Calculated properties

SiC (space group No. 186), Si-site Cu at the Si-core Frank partial dislocation of vacancy character, 4H polytype, Burgers vector 1/4[0001], line along ⟨11-20⟩, fault plane (0001), lowest core structure found, one defect per 12.3 Å of line | r2SCAN meta-GGA (remark: not checked against measurements) | Fermi level above the bulk VBM at which the defect at the core changes between charge states 0 and -1: 1.10 eV | bulk defect level (+1/0) above Ev: 0.01 eV | bulk defect level (0/-1) above Ev: 0.97 eV | bulk defect level (-1/-2) above Ev: 1.63 eV | bulk defect level (-2/-3) above Ev: 2.35 eV
GaP (space group No. 216), substitutional O on the P site at the P core of a Lomer dislocation, Burgers vector 1/2⟨110⟩, line along ⟨110⟩, glide plane (001), core structure: 5/7 ring, one defect per 15.4 Å of line | HSE06 on r2SCAN geometries (remark: not checked against measurements; includes the potential of a charged line, which depends on the cell; the crystal between the cell's cores is strongly sheared) | Fermi level above the bulk VBM at which the defect at the core changes between charge states +1 and -1: 1.05 eV
Si (space group No. 227), W_i at the 90° Shockley partial, Burgers vector 1/6⟨112⟩, line along ⟨110⟩, glide plane (111), core structure: glide set, with the single-period reconstruction, one defect per 15.4 Å of line | r2SCAN meta-GGA (remark: not checked against measurements) | bulk defect level (+1/0) above Ev: 0.12 eV